{"formula": "Ga dangling bond backed by two As atoms and one O atom near the Al2O3 interface with the cation-terminated (001) face of In0.5Ga0.5As", "case": "0.5 Å into the In0.5Ga0.5As from interface 2, the lower cation-terminated (001) face of In0.5Ga0.5As against Al2O3, total charge 0, reaction: Ga-H + H2O → Ga-OH + H2", "xc": "r2SCAN meta-GGA", "remark": "one path at one site in one model; an end point may not be fully relaxed; more than one step, with one saddle converged; not checked against measurements", "TS energy vs. isolated neutral passivated site + H2O(g) [eV]": 0.25}
{"formula": "SiO2 on Si0.75Ge0.25(001) strained to Si", "case": "Si dangling bond (backed by two Si and one Ge, a centre of the Pb family) near the interface, 0.9 Å into the Si0.75Ge0.25 from interface 1, total charge 0, reaction: Si-H + H2O → Si-OH + H2", "xc": "HISS", "remark": "one path at one site in one model; an end point may not be fully relaxed; not checked against measurements", "TS energy vs. isolated neutral passivated site + H2O(g) [eV]": 1.77, "E_final − [E(isolated neutral passivated site) + E(H2O, gas)] [eV]": -0.21}